Calculations on Li2CuVO4 (space group Pna21) with r2SCAN+U yield a rigidity modulus of 31 GPa and a tensile modulus of 83 GPa. With r2SCAN+U, we obtain for FeO5SiTi (space group #9) a rigidity modulus of 75 GPa and a tensile modulus of 193 GPa. Calculations on BiNb6W (space group #200) with DFT (r2SCAN) yield a rigidity modulus of 79 GPa. Calculations on Na4PbO4 (space group Cmcm) with DFT (r2SCAN) yield a rigidity modulus of 21 GPa and a tensile modulus of 56 GPa. With r2SCAN+U+rVV10, we obtain for Al2Cs2LuNaO46Si14V8 (space group #1) a rigidity modulus of 30 GPa and a tensile modulus of 73 GPa. Calculations on Hf2IrMn (space group #225) with DFT (r2SCAN) yield a rigidity modulus of 104 GPa and a tensile modulus of 265 GPa. Calculations on FeF3 (space group Pmmn) with r2SCAN+U yield a rigidity modulus of 30 GPa and a tensile modulus of 75 GPa. With r2SCAN+U, we obtain for CsFe12LaO20 (space group #196) a rigidity modulus of 29 GPa and a tensile modulus of 77 GPa. Calculations on layered hexagonal AlN with DFT (r2SCAN) yield a rigidity modulus of 135 GPa and a tensile modulus of 337 GPa. As measured, AlN (P63mc) has a shear modulus of 126 GPa (ceramic, hot-pressed). As measured, AlN (hexagonal, P63mc) has a Young's modulus of 350 GPa (ceramic). With DFT (r2SCAN), we obtain for Al3Fe2Ni4TiZn2 (space group #164) a rigidity modulus of 66 GPa and a tensile modulus of 172 GPa. Calculations on BeI4Sr (space group #88) with DFT (r2SCAN) yield a rigidity modulus of 10 GPa and a tensile modulus of 25 GPa. With r2SCAN+U, we obtain for CrO4Ru (space group #13) a rigidity modulus of 114 GPa and a tensile modulus of 292 GPa. Calculations on MoZn3 (space group #221) with DFT (r2SCAN) yield a rigidity modulus of 89 GPa and a tensile modulus of 224 GPa. Calculations on CFe2Y2 (space group #166) with DFT (r2SCAN) yield a rigidity modulus of 46 GPa and a tensile modulus of 118 GPa. Calculations on AsGe2In (space group #122) with DFT (r2SCAN) yield a rigidity modulus of 34 GPa and a tensile modulus of 85 GPa. Calculations on LiO3Ru (space group #161) with DFT (r2SCAN) yield a rigidity modulus of 99 GPa and a tensile modulus of 247 GPa.